First-principles data

## Pt2Mg2Ca (P4/mbm, No. 127)
r2SCAN meta-GGA results
imaginary dielectric function ε2 (interband only) at 3 eV: 9.9
imaginary dielectric function ε2 (interband only) at 5 eV: 5.3

## Au3Ge2Sb2 (P-1)
r2SCAN meta-GGA results
imaginary dielectric function ε2 (interband only) at 3 eV: 7.7
imaginary dielectric function ε2 (interband only) at 5 eV: 3.4

## HfZr5Al3 (P63/mcm)
r2SCAN meta-GGA results
imaginary dielectric function ε2 (interband only) at 3 eV: 20
imaginary dielectric function ε2 (interband only) at 5 eV: 8.0

## YCu4Sn (F-43m)
r2SCAN meta-GGA results
imaginary dielectric function ε2 (interband only) at 0.5 eV: 49
imaginary dielectric function ε2 (interband only) at 0.75 eV: 12
imaginary dielectric function ε2 (interband only) at 1 eV: 7.0
imaginary dielectric function ε2 (interband only) at 1.25 eV: 8.6
imaginary dielectric function ε2 (interband only) at 1.5 eV: 55
imaginary dielectric function ε2 (interband only) at 2 eV: 40

## Y8P4S3 (C2/m)
r2SCAN meta-GGA results
imaginary dielectric function ε2 (interband only) at 0.5 eV: 39
imaginary dielectric function ε2 (interband only) at 0.75 eV: 18
imaginary dielectric function ε2 (interband only) at 1 eV: 18
imaginary dielectric function ε2 (interband only) at 1.25 eV: 12
imaginary dielectric function ε2 (interband only) at 1.5 eV: 7.1
imaginary dielectric function ε2 (interband only) at 2 eV: 3.6

## SrLaPdPt (Amm2)
r2SCAN meta-GGA results
imaginary dielectric function ε2 (interband only) at 0.5 eV: 40
imaginary dielectric function ε2 (interband only) at 0.75 eV: 23
imaginary dielectric function ε2 (interband only) at 1 eV: 12
imaginary dielectric function ε2 (interband only) at 1.25 eV: 15
imaginary dielectric function ε2 (interband only) at 1.5 eV: 20
imaginary dielectric function ε2 (interband only) at 2 eV: 12

## AuAg3 (Pmmn, No. 59)
r2SCAN meta-GGA results
imaginary dielectric function ε2 (interband only) at 0.5 eV: 89
imaginary dielectric function ε2 (interband only) at 0.75 eV: 24
imaginary dielectric function ε2 (interband only) at 1 eV: 8.8
imaginary dielectric function ε2 (interband only) at 1.25 eV: 4.6
imaginary dielectric function ε2 (interband only) at 1.5 eV: 3.1
imaginary dielectric function ε2 (interband only) at 2 eV: 2.5

## ScZr2Cu (P4mm)
r2SCAN meta-GGA results
imaginary dielectric function ε2 (interband only) at 3 eV: 12
imaginary dielectric function ε2 (interband only) at 5 eV: 8.7

## Ti6CN2 (P42/mnm)
r2SCAN meta-GGA results
imaginary dielectric function ε2 (interband only) at 0.5 eV: 30
imaginary dielectric function ε2 (interband only) at 0.75 eV: 24
imaginary dielectric function ε2 (interband only) at 1 eV: 23
imaginary dielectric function ε2 (interband only) at 1.25 eV: 21
imaginary dielectric function ε2 (interband only) at 1.5 eV: 19
imaginary dielectric function ε2 (interband only) at 2 eV: 16

## iron palladium (P4/nmm, No. 129)
r2SCAN meta-GGA results
imaginary dielectric function ε2 (interband only) at 3 eV: 12
imaginary dielectric function ε2 (interband only) at 5 eV: 6.1

## GaRh2BaGe (I4mm, No. 107)
r2SCAN meta-GGA results
imaginary dielectric function ε2 (interband only) at 0.5 eV: 18
imaginary dielectric function ε2 (interband only) at 0.75 eV: 14
imaginary dielectric function ε2 (interband only) at 1 eV: 17
imaginary dielectric function ε2 (interband only) at 1.25 eV: 20
imaginary dielectric function ε2 (interband only) at 1.5 eV: 24
imaginary dielectric function ε2 (interband only) at 2 eV: 16

## PtPd4Y (C2/m, No. 12)
r2SCAN meta-GGA results
imaginary dielectric function ε2 (interband only) at 3 eV: 12
imaginary dielectric function ε2 (interband only) at 5 eV: 7.9

## BiPtEr (F-43m, No. 216)
r2SCAN meta-GGA results
imaginary dielectric function ε2 (interband only) at 0.5 eV: 13
imaginary dielectric function ε2 (interband only) at 0.75 eV: 11
imaginary dielectric function ε2 (interband only) at 1 eV: 10
imaginary dielectric function ε2 (interband only) at 1.25 eV: 11
imaginary dielectric function ε2 (interband only) at 1.5 eV: 11
imaginary dielectric function ε2 (interband only) at 2 eV: 19

## GaZn2La2 (C2/m, No. 12)
r2SCAN meta-GGA results
imaginary dielectric function ε2 (interband only) at 3 eV: 11
imaginary dielectric function ε2 (interband only) at 5 eV: 7.3

## BaLaPt2As2 (P-3m1)
r2SCAN meta-GGA results
imaginary dielectric function ε2 (interband only) at 3 eV: 8.5
imaginary dielectric function ε2 (interband only) at 5 eV: 6.1

## SmIrSi3 (I4mm)
r2SCAN meta-GGA results
imaginary dielectric function ε2 (interband only) at 0.5 eV: 28
imaginary dielectric function ε2 (interband only) at 0.75 eV: 28
imaginary dielectric function ε2 (interband only) at 1 eV: 33
imaginary dielectric function ε2 (interband only) at 1.25 eV: 23
imaginary dielectric function ε2 (interband only) at 1.5 eV: 25
imaginary dielectric function ε2 (interband only) at 2 eV: 24

## Ga4Eu3Ge6 (C2/m, No. 12)
r2SCAN meta-GGA results
imaginary dielectric function ε2 (interband only) at 3 eV: 26
imaginary dielectric function ε2 (interband only) at 5 eV: 8.6

## Ga2Zn2Au4Sc3 (P-3m1, No. 164)
r2SCAN meta-GGA results
imaginary dielectric function ε2 (interband only) at 0.5 eV: 74
imaginary dielectric function ε2 (interband only) at 0.75 eV: 50
imaginary dielectric function ε2 (interband only) at 1 eV: 36
imaginary dielectric function ε2 (interband only) at 1.25 eV: 32
imaginary dielectric function ε2 (interband only) at 1.5 eV: 22
imaginary dielectric function ε2 (interband only) at 2 eV: 16

## Ir3CaSi7 (R-3c, No. 167)
r2SCAN meta-GGA results
imaginary dielectric function ε2 (interband only) at 0.5 eV: 21
imaginary dielectric function ε2 (interband only) at 0.75 eV: 14
imaginary dielectric function ε2 (interband only) at 1 eV: 11
imaginary dielectric function ε2 (interband only) at 1.25 eV: 11
imaginary dielectric function ε2 (interband only) at 1.5 eV: 8.9
imaginary dielectric function ε2 (interband only) at 2 eV: 13

## Sb4Te2S (R-3m, No. 166)
r2SCAN+rVV10 results
imaginary dielectric function ε2 (interband only) at 0.5 eV: 20
imaginary dielectric function ε2 (interband only) at 0.75 eV: 21
imaginary dielectric function ε2 (interband only) at 1 eV: 17
imaginary dielectric function ε2 (interband only) at 1.25 eV: 20
imaginary dielectric function ε2 (interband only) at 1.5 eV: 23
imaginary dielectric function ε2 (interband only) at 2 eV: 36

## LaYRu (P-62m)
r2SCAN meta-GGA results
imaginary dielectric function ε2 (interband only) at 3 eV: 18
imaginary dielectric function ε2 (interband only) at 5 eV: 4.6

## calcium hexaboride (Pm-3m, No. 221)
r2SCAN meta-GGA results
imaginary dielectric function ε2 (interband only) at 0.5 eV: 0.00
imaginary dielectric function ε2 (interband only) at 0.75 eV: 0.00
imaginary dielectric function ε2 (interband only) at 1 eV: 0.01
imaginary dielectric function ε2 (interband only) at 1.25 eV: 0.01
imaginary dielectric function ε2 (interband only) at 1.5 eV: 0.02
imaginary dielectric function ε2 (interband only) at 2 eV: 0.12

## Al2MgY (P4/mmm, No. 123)
r2SCAN meta-GGA results
imaginary dielectric function ε2 (interband only) at 3 eV: 13
imaginary dielectric function ε2 (interband only) at 5 eV: 8.2

## Bi2PdCa (P4/nmm, No. 129)
r2SCAN+rVV10 results
imaginary dielectric function ε2 (interband only) at 3 eV: 8.1
imaginary dielectric function ε2 (interband only) at 5 eV: 5.8